Compound, Case, Theory, Remark, Isotropic ⁶⁷Zn hyperfine coupling [MHz], Principal ⁶⁷Zn hyperfine value (smallest in size) [MHz], Principal ⁶⁷Zn hyperfine value (middle in size) [MHz], Principal ⁶⁷Zn hyperfine value (largest in size) [MHz]
reduced-density amorphous InGaZnO4 (ρ = 4.75 g cm⁻³), "Zn atom (neighbours O at 1.92, 1.97 and 2.01 Å; nearest metal In at 2.77 Å; 5.1 Å from the defect) at an O vacancy (charge +1; the missing O was bonded to 2 In, 1 Ga and 1 Zn; nearest metals Ga at 1.9 Å, Zn at 2.4 Å, In at 2.7 Å, In at 2.8 Å and Zn at 3.4 Å)", HSE06 on r²SCAN geometries, not checked against measurements; a learned potential made the glass; the isotropic part lacks core polarization; this form is never the stable one in HSE06, 246, 234, 238, 267
"amorphous mixed oxide of indium, gallium and zinc in the atomic proportions 1:1:4", "Zn atom (neighbours O at 1.91, 1.94, 1.97 and 2.08 Å; nearest metal Zn at 2.92 Å; 3.63 Å from the defect) at interstitial H (charge 0; as H on metal; nearest metals Zn at 1.8 Å, Zn at 1.9 Å, Zn at 2.9 Å, Zn at 2.9 Å and Ga at 3.2 Å)", HSE06 on r²SCAN geometries, a learned potential made the glass; the isotropic part lacks core polarization; this form is never the stable one in HSE06, -2.9, -0.7, -3.5, -4.5
"amorphous mixed oxide of indium, gallium and zinc in the atomic proportions 1:3:6", "Zn atom (neighbours O at 1.98, 2.00, 2.03 and 2.10 Å; nearest metal Ga at 3.19 Å; 2.49 Å from the defect) at interstitial H (charge 0; as H on metal; nearest metals Zn at 1.7 Å, In at 2.3 Å, Zn at 2.5 Å, Ga at 2.6 Å and Ga at 3.2 Å)", DFT-r2SCAN, a learned potential made the glass; the structure isn't a minimum in HSE06; the isotropic part lacks core polarization; this form is never the stable one in HSE06, -7.5, -7.0, -7.6, -7.8
"gallium zinc oxide (amorphous, 1 Ga per 2 Zn)", "Zn atom (neighbours O at 1.85, 1.86 and 1.98 Å; nearest metal Zn at 2.89 Å; 4.55 Å from the defect) at an O vacancy (charge +1; the missing O was bonded to 1 Ga and 2 Zn; nearest metals Zn at 1.7 Å, Ga at 1.9 Å, Zn at 2.5 Å, Zn at 3.4 Å and Zn at 3.4 Å)", LAK on r²SCAN geometries, not checked against measurements; a learned potential made the glass; the isotropic part lacks core polarization; this form is never the stable one in HSE06, 9.9, 9.3, 9.6, 11.0
amorphous Ga-Zn oxide (Ga:Zn = 1:1), "Zn atom (neighbours O at 1.86, 1.87 and 2.02 Å; nearest metal Zn at 2.79 Å; 1.94 Å from the defect) at an O vacancy (charge +1; the missing O was bonded to 1 Ga and 2 Zn; nearest metals Ga at 1.6 Å, Zn at 1.9 Å, Zn at 1.9 Å, Zn at 3.4 Å and Zn at 3.5 Å)", DFT-r2SCAN, not checked against measurements; a learned potential made the glass; the isotropic part lacks core polarization; this form is never the stable one in HSE06, 36.9, 29.5, 34.4, 46.8
amorphous In-Zn oxide (In:Zn = 1:3), "Zn atom (neighbours O at 1.90, 1.96 and 1.97 Å; nearest metal Zn at 2.73 Å; 3.1 Å from the defect) at an O vacancy holding one H (charge 0; as H on metal; the missing O was bonded to 2 In and 2 Zn; nearest metals Zn at 2.0 Å, In at 2.1 Å, In at 2.4 Å, Zn at 3.0 Å and Zn at 3.1 Å)", DFT-r2SCAN, not checked against measurements; a learned potential made the glass; the isotropic part lacks core polarization; this form is never the stable one in HSE06, 21.5, 10.8, 18.1, 35.6
amorphous Ga-Zn oxide (Ga:Zn = 1:5), "Zn atom (neighbours O at 1.98, 2.03, 2.06 and 2.08 Å; H at 1.80 Å; nearest metal Zn at 2.86 Å; 1.8 Å from the defect) at interstitial H (charge 0; as H on metal; nearest metals Zn at 1.7 Å, Zn at 1.8 Å, Zn at 3.0 Å, Zn at 3.2 Å and Zn at 3.3 Å)", LAK on r²SCAN geometries, a learned potential made the glass; the isotropic part lacks core polarization; this form is never the stable one in HSE06, -36.5, -22.9, -37.9, -48.6